DFT results

## Sr₂RuHfO₆ (space group I4/m)
DFT (PBE) results
density of states N(E) averaged over approximately E_F ± 0.2 eV: 0.282 states/eV per atom
DOS spin polarization near E_F: -98.77 %
maximum local spin moment: 1.401 μB

## TiWO₅ (space group Amm2), +3.6% biaxial strain parallel to (001), zero out-of-plane strain
DFT (PBE) results
remark: doubtful: the average over energy may be far from the value at the Fermi level itself, and can even change the other way
density of states N(E) averaged over approximately E_F ± 0.2 eV: 0.080 states/eV per atom

## FePdNi (space group Imm2), -2% uniaxial strain parallel to [010]
DFT (PBEsol) results
density of states N(E) averaged over approximately E_F ± 0.2 eV: 0.714 states/eV per atom
Fermi-surface average of v_F: 3.721 10⁵ m/s
DOS spin polarization near E_F: -56.41 %
maximum local spin moment: 2.865 μB
strain-induced change in total energy: 1.291 meV per atom
stress along the uniaxial loading direction (positive for tension): -1.520 GPa

## ordered Ta₀.₂Nb₀.₈N (space group R3̄m), at 8 GPa
DFT (PBE) results
density of states N(E) averaged over approximately E_F ± 0.2 eV: 0.436 states/eV per atom

## Mn5Co4Pd (space group P4/mmm)
revTPSS results
density of states N(E) averaged over approximately E_F ± 0.2 eV: 0.664 states/eV per atom
DOS spin polarization near E_F: 77.30 %
maximum local spin moment: 3.412 μB

## Ni₆MgAlC₂ (space group P4/mmm)
DFT (PBE) results
density of states N(E) averaged over approximately E_F ± 0.2 eV: 0.556 states/eV per atom

## Rh₂ZnGe₃ (space group Fmm2)
DFT (PBE) results
density of states N(E) averaged over approximately E_F ± 0.2 eV: 0.467 states/eV per atom

## PtSi2C2Sn (space group Imm2), +2% uniaxial strain along [100]
DFT (PBE) results
remark: doubtful
density of states N(E) averaged over approximately E_F ± 0.2 eV: 0.161 states/eV per atom

## ZrHfCN (space group Cm), +2% biaxial strain in the (010) plane
revPBE results
density of states N(E) averaged over approximately E_F ± 0.2 eV: 0.257 states/eV per atom
strain-induced change in total energy: 15.69 meV per atom
mean in-plane stress (negative in compression): 9.670 GPa

## PtNi₂CoAl₂ (space group P4mm)
DFT (PBE) results
density of states N(E) averaged over approximately E_F ± 0.2 eV: 0.839 states/eV per atom
DOS spin polarization near E_F: -41.88 %
maximum local spin moment: 1.233 μB
isotropically averaged Drude plasma energy: 4.286 eV
basal-plane Drude plasma energy ħω_p: 4.535 eV
c-axis Drude plasma frequency: 3.739 eV

## Fe₃Co₂Pd (space group P4/mmm), lattice parameters set to Fe₃Co₂Ni values
PW91 results
density of states N(E) averaged over approximately E_F ± 0.2 eV: 0.970 states/eV per atom
DOS spin polarization near E_F: -72.21 %
maximum local spin moment: 2.697 μB

## α-SnO (space group P4/nmm), -2% biaxial strain in the (001) plane
PBE+D3(BJ) results
density of states N(E) averaged over approximately E_F ± 0.2 eV: 0.065 states/eV per atom
strain-induced change in total energy: 8.006 meV per atom
mean in-plane stress (negative in compression): -3.463 GPa

## FeSe (space group Fm3̄m)
rev-vdW-DF2 results
remark: not the ground state
density of states N(E) averaged over approximately E_F ± 0.2 eV: 1.923 states/eV per atom
Fermi-surface average of v_F: 2.404 10⁵ m/s
DOS spin polarization near E_F: -73.85 %
maximum local spin moment: 2.696 μB

## La₂TiFeO₆ (space group R3̄), biaxially strained by -2% in the (0001) plane
DFT (PBE) results
density of states N(E) averaged over approximately E_F ± 0.2 eV: 0.331 states/eV per atom
DOS spin polarization near E_F: -100 %
maximum local spin moment: 3.367 μB

## Li₂Ag₄ZnPb (space group R3̄m), biaxially strained by -2.4% in the (0001) plane
rSCAN results
density of states N(E) averaged over approximately E_F ± 0.2 eV: 0.272 states/eV per atom

## RbYCuN₂ (space group P4̄m2)
DFT-LDA results
density of states N(E) averaged over approximately E_F ± 0.2 eV: 0.716 states/eV per atom
DOS spin polarization near E_F: 7.68 %
maximum local spin moment: 0.079 μB

## CrTiSiN (space group R3m), biaxially strained by +2% in the (0001) plane
DFT (PBEsol) results
density of states N(E) averaged over approximately E_F ± 0.2 eV: 0.900 states/eV per atom
Fermi-surface average of v_F: 2.149 10⁵ m/s
DOS spin polarization near E_F: 8.05 %
maximum local spin moment: 0.618 μB
strain-induced change in total energy: 6.493 meV per atom
mean in-plane stress (negative in compression): 4.857 GPa

## Hf2NbMoN4 (space group P-6m2), +1% biaxial strain in the (0001) plane
DFT (PBE) results
density of states N(E) averaged over approximately E_F ± 0.2 eV: 0.450 states/eV per atom
strain-induced change in total energy: 4.058 meV per atom
mean in-plane stress (negative in compression): 5.538 GPa

## Sr2RuNbO6 (space group I4/m), -4.5% biaxial strain in the (001) plane, other dimensions held
DFT (PBE) results
density of states N(E) averaged over approximately E_F ± 0.2 eV: 0.302 states/eV per atom
DOS spin polarization near E_F: -84.57 %
maximum local spin moment: 0.754 μB
mean in-plane stress (negative in compression): -21.21 GPa

## HfMoCo₄ (space group F4̄3m)
PBE+rVV10L results
density of states N(E) averaged over approximately E_F ± 0.2 eV: 1.628 states/eV per atom

## NbWO₄ (space group P6̄m2)
PBE+D3(BJ) results
density of states N(E) averaged over approximately E_F ± 0.2 eV: 0.436 states/eV per atom

## BN (space group P-6m2)
DFT (PBE) results
density of states N(E) averaged over approximately E_F ± 0.2 eV: 0.212 states/eV per atom
Fermi-surface average of v_F: 8.805 10⁵ m/s

## AgIn (space group P-6m2)
DFT (PBEsol) results
density of states N(E) averaged over approximately E_F ± 0.2 eV: 0.279 states/eV per atom
Fermi-surface average of v_F: 11.63 10⁵ m/s

## Mg6AuAg (space group P4/mmm), on the lattice of Mg6AuCu
WC results
density of states N(E) averaged over approximately E_F ± 0.2 eV: 0.327 states/eV per atom